Relaxed structures from a DFT study of these cases:
- Si on Al's site with added H near the interface of amorphous Al2O3 on amorphous InGaZnO4
- Si on Al's site near the interface of amorphous Al2O3 on amorphous InGaZnO4

They can include metastable forms and reference structures, such as a clean host or a free molecule. Learned potentials proposed many of the starting structures, and made any amorphous part.

A periodic cell (Al51Ga20In20O158SiZn20, charge -1), relaxed in r2SCAN:
270
Lattice="11 0 0 0 11 0 0 0 25.6374" pbc="T T T"
O 7.586 9.491 0.189
O 0.29 9.917 0.203
Ga 8.284 3.767 0.312
In 2.559 3.952 0.494
O 5.679 7.177 0.593
Zn 7.002 0.266 0.737
Zn 3.558 0.548 0.689
In 9.418 9.097 1.049
Ga 5.68 5.298 1.069
O 8.944 5.355 1.062
In 3.562 7.523 1.085
O 1.383 7.724 1.112
O 5.841 3.234 1.152
In 10.938 6.148 1.183
O 3.827 5.394 1.283
O 3.073 2.212 1.637
O 9.081 2.682 1.59
O 3.33 9.813 1.576
O 0.386 0.963 1.718
Zn 10.987 2.892 1.653
Zn 1.451 9.649 1.844
O 0.933 4.482 2.163
O 5.796 0.31 2.332
O 8.754 10.642 2.399
O 9.635 7.554 2.522
Ga 5.771 2.141 2.572
O 6.376 5.562 2.837
Zn 8.422 5.838 2.945
Ga 10.334 0.31 3.073
O 4.267 7.705 3.087
Ga 2.815 2.048 3.442
Zn 8.846 2.9 3.507
O 0.37 9.74 3.484
In 4.238 9.892 3.493
O 1.037 6.738 3.687
O 7.146 2.12 3.801
O 4.568 2.71 3.884
Zn 4.967 4.726 3.975
Ga 1.314 4.894 3.974
Ga 10.709 7.99 3.983
O 2.865 0.374 4.139
In 7.343 10.95 4.123
O 9.364 4.585 4.222
O 1.581 3.027 4.336
Zn 2.852 7.144 4.309
In 6.009 7.339 4.301
O 6.002 9.405 4.442
O 10.078 1.491 4.454
O 3.183 5.211 4.573
O 7.918 6.91 4.977
O 2.943 8.867 5.148
Zn 1.564 10.209 5.052
O 8.745 10.08 5.436
Ga 5.685 2.466 5.505
O 6.155 4.269 5.519
Zn 0.114 2.988 5.665
O 10.642 8.164 5.784
O 6.524 0.914 5.917
O 0.835 4.955 5.904
In 8.293 5.003 5.95
O 5.029 6.865 6.137
In 2.775 4.141 6.439
In 9.742 0.573 6.452
O 4.109 2.404 6.599
In 8.618 8.266 6.569
Zn 0.265 6.576 6.767
O 0.809 10.791 6.758
O 9.704 2.67 7.008
In 3.865 8.344 6.971
Zn 2.699 0.977 7.106
O 1.478 2.579 7.181
Zn 5.662 5.435 7.35
O 9.374 6.348 7.384
O 4.119 10.459 7.364
O 1.724 7.718 7.65
In 6.31 10.888 7.683
O 7.409 4.46 7.782
O 7.004 8.89 7.819
Ga 0.784 9.329 7.924
O 8.407 0.459 8.121
O 4.013 4.572 8.106
In 8.066 2.586 8.488
O 6.045 1.899 8.636
Ga 4.381 2.739 8.55
O 10.107 9.09 8.715
In 0.227 3.089 8.794
Zn 8.504 5.571 9.008
O 3.25 1.254 9.148
O 4.18 8.383 9.095
O 5.963 6.16 9.253
Ga 3.824 10.287 9.269
O 1.919 9.824 9.386
O 9.414 3.861 9.628
Zn 2.249 7.651 9.607
In 6.313 8.198 9.673
O 10.821 1.252 9.754
O 1.731 3.89 10.003
O 5.565 10.5 10.005
In 9.28 10.89 9.974
Zn 1.545 0.571 10.126
Ga 4.689 5.291 10.235
Ga 10.003 7.933 10.228
O 8.339 7.083 10.273
O 4.581 3.412 10.4
O 0.523 6.967 10.465
Zn 6.05 1.428 10.599
O 8.012 1.522 10.604
O 3.213 6.4 10.752
Ga 2.907 2.961 11.173
O 9.793 9.399 11.413
In 9.25 2.835 11.601
In 1.283 5.329 11.572
O 2.182 1.375 11.739
Zn 7.536 6.241 11.925
Ga 4.233 7.517 11.946
O 3.39 9.341 11.86
O 5.456 5.914 11.974
O 5.899 8.481 11.965
O 0.002 3.66 12.175
Zn 5.061 10.39 12.237
O 5.216 1.341 12.342
O 8.199 4.514 12.41
O 2.852 4.178 12.543
O 10.121 1.114 12.891
Ga 0.963 1.266 13.091
Ga 9.789 8.921 13.198
Zn 4.338 4.967 13.347
O 8.312 7.716 13.263
Ga 2.297 9.087 13.328
O 3.28 7.285 13.501
O 0.549 8.248 13.517
O 0.663 5.546 13.693
Ga 6.681 8.423 13.725
Ga 5.929 2.155 13.783
O 7.766 2.228 13.918
Al 0.065 3.939 13.909
O 1.534 10.728 13.932
O 6.296 10.181 14.046
Al 7.897 4.056 14.063
O 5.965 4.05 14.166
O 1.033 2.561 14.384
Al 0.686 6.926 14.681
In 9.298 0.995 14.832
O 9.481 9.829 14.777
O 9.55 3.849 14.863
O 7.66 5.638 15.066
O 3.155 9.192 15.101
O 5.761 7.5 15.175
Al 3.681 7.46 15.31
O 5.311 1.435 15.409
O 4.114 5.645 15.354
Al 1.988 10.402 15.638
Al 6.196 10.896 15.645
Al 5.846 5.454 15.651
O 10.197 7.092 15.674
O 1.996 6.753 15.798
O 3.072 3.359 15.897
Al 1.412 2.491 16.139
Al 2.503 5.024 16.137
Si 8.719 6.434 16.06
O 7.815 0.3 16.251
O 2.244 0.953 16.344
Al 9.879 8.924 16.281
O 0.721 4.239 16.412
O 8.204 7.982 16.437
O 0.569 9.556 16.375
O 10.545 1.846 16.484
Al 4.566 2.68 16.481
Al 9.874 3.557 16.684
O 5.576 9.675 16.748
O 5.743 3.989 16.782
Al 6.42 8.036 16.898
O 8.954 5.207 17.146
O 8.099 2.843 17.23
O 4.024 7.647 17.301
O 6.601 6.226 17.37
Al 7.242 4.334 17.64
O 2.785 10.135 17.739
Al 7.881 1.175 17.782
O 2.616 5.205 17.906
Al 4.258 9.297 17.851
O 4.271 1.871 17.99
O 1.537 2.511 18.127
Al 1.072 9.547 18.081
Al 2.627 1.004 18.197
Al 2.787 6.873 18.353
O 10.128 9.046 18.384
O 10.268 3.482 18.527
Al 1.141 4.302 18.506
O 6.476 0.505 18.638
O 1.38 7.91 18.578
O 9.312 0.795 18.745
Al 10.877 1.772 18.677
O 6.721 8.418 18.665
O 0.844 0.147 18.83
O 0.091 5.721 18.837
Al 7.204 6.732 19.146
O 7.519 4.699 19.344
Al 9.467 5.004 19.284
Al 10.697 7.387 19.26
O 8.941 6.805 19.359
Al 5.107 1.451 19.517
O 4.58 9.31 19.633
Al 9.492 10.264 19.601
Al 6.393 9.912 19.775
O 3.314 0.818 19.947
O 3.472 6.745 19.979
O 1.83 4.252 20.305
O 5.949 6.328 20.335
O 5.998 2.762 20.448
O 0.427 1.873 20.468
O 8.013 10.109 20.466
Al 0.988 0.16 20.716
Al 6.142 4.577 20.803
Al 4.873 7.718 20.769
O 2.045 9.695 20.808
O 5.591 0.3 20.884
O 9.797 4.67 20.983
Al 2.94 5.439 21.033
O 0.113 7.432 20.981
O 10.456 10.304 21.037
Al 3.748 10.367 20.991
Al 1.29 3.002 21.446
O 6.246 8.72 21.431
O 4.362 4.52 21.601
Al 6.607 1.622 21.827
Al 0.084 5.754 21.845
Al 1.661 8.146 21.763
O 3.647 8.325 21.992
Al 7.604 9.593 22.12
O 8.263 2.325 22.245
O 1.86 6.285 22.153
O 7.183 4.84 22.296
Al 8.858 4.182 22.413
O 1.015 0.402 22.519
O 2.679 2.431 22.465
O 0.495 3.993 22.648
O 3.873 10.925 22.769
Al 4.128 3.336 22.905
Al 10.609 10.21 22.856
O 6.994 0.077 22.99
O 9.069 9.062 22.972
O 5.602 2.372 23.112
O 9.79 5.935 23.092
Al 2.468 0.844 23.3
O 0.761 8.819 23.254
O 5.02 6.449 23.471
Al 4.151 7.921 23.625
Al 6.563 5.765 23.693
Al 9.277 7.453 23.769
Al 5.359 10.834 23.758
Al 8.718 1.723 23.873
O 10.007 0.526 24.153
O 9.32 3.541 24.178
O 7.57 7.167 24.17
O 5.372 9.121 24.231
Al 0.104 3.945 24.335
O 4.046 3.469 24.663
O 2.831 8.041 24.744
O 2.155 0.556 24.962
Al 5.709 2.64 25.016
Al 1.045 8.386 25.006
O 6.676 4.605 25.062
O 5.203 0.816 25.23
O 7.507 1.957 25.166
O 0.984 5.169 25.207
O 10.263 7.668 25.222
Al 6.569 8.234 25.196
O 0.575 2.581 25.334
Al 0.448 0.748 25.499
